Calculated properties

- gas-phase abstraction Ir(EtCp)(cod) + OH → Ir(cyclo[C(CH2CH2)CHCHCHCH])(cod) + H2O, cod: 1,5-cyclooctadiene: PBE0-D3(BJ)//ωB97X-D3(BJ) (remark: the same calculation in ωB97M-V missed its lab check on transition metals' reaction enthalpies) molar reaction enthalpy Δ$_{r}$H at T = 298 K -69.2 kJ/mol
- clean (0001) surface of ruthenium, reaction AlEt3 → AlEt2* + Et* (AlEt3 = triethylaluminium) at a full inhibitor layer of (dimethylamino)trimethylsilane (bound by SiMe3(NMe2) → SiC5H14N* + ½ H2; 1.9 per nm²), less one molecule per cell,, 10 Pa gas pressure, 1.57 nm² cell: transition-state theory on rev-vdW-DF2//r2SCAN+rVV10 (remark: not checked against measurements; with estimated vibrations) Arrhenius activation energy of the reaction from the adsorbed state at 250 °C 0.12 eV, log10(k/s⁻¹) from the adsorbed state at 250 °C 11.9, log10 of the site-normalised forward rate (s⁻¹) at 250 °C, reverse step neglected 4.3
- uncoated Cu$_{2}$O(111) substrate, ordered monolayer of the phosphonic acid C11H26NO3P (R-PO(OH)2 → RPO3H* + H*, R = 11-aminoundecyl, H* on a surface anion), coverage 3.23 molecules nm⁻², 1 per surface cell: rev-vdW-DF2 (remark: not checked against measurements; a non-stoichiometric surface may be more stable; includes a rearrangement of the surface) average reaction energy per adsorbate (uncoated surface and gas as reference, negative = favourable) -3.07 eV, monolayer formation energy per unit area from the uncoated surface and the gas (negative if favourable) -9.9 eV/nm²
- titanium-doped ZrO$_{2}$ in the polar Pca2_1 phase, Ti on 3.12% of cation sites, fully relaxed, single Zr$_{31}$TiO$_{64}$ SQS: DFT (PBEsol) mean static relative permittivity at constant strain 27.7, κ along the long axis a (static, fixed strain) 23.6, static relative permittivity ε$_{r}$ along the b axis at constant strain 30.5, low-frequency dielectric constant along [001], the polar axis, at constant strain 29.0
- gas-phase reaction HfF$_{4}$ + HCl → HfClF$_{3}$ + HF: ωB97X-D3(BJ) internuclear separation of the reacting Hf–F bond in the first reactant 1.90 Å, Mayer bond order of the reacting Hf-F bond in the first reactant 0.98, Hirshfeld stockholder charge of the first reactant's hafnium atom 1.07 e, R_H–Cl (reacting bond in reactant 2) 1.28 Å, Mayer's bond order for the reacting hydrogen-chlorine bond in the second-listed reactant 0.99
- unimolecular gas-phase decomposition of the rearranged GeOI monocation to GeI + O⁺: ωB97M-V//ωB97X-D3(BJ) (remark: not checked against measurements) 0 K dissociation energy 9.83 eV
- InSb-I, $\mathrm{Cr_{i}}$ defect: r2SCAN+rVV10 QTAIM charge of the Cr atom with the defect in the +1 charge state 0.64 e
- wurtzite Al$_{0.67}$Sc$_{0.33}$N alloyed with Ga at 8.33% of the cation sites, (0001) growth plane, -2% biaxial strain, disorder represented by a single quasi-random Al$_{28}$Sc$_{16}$Ga$_{4}$N$_{48}$ supercell: DFT (r2SCAN) (remark: not checked against measurements) stiffened longitudinal acoustic velocity along c 8.97 km/s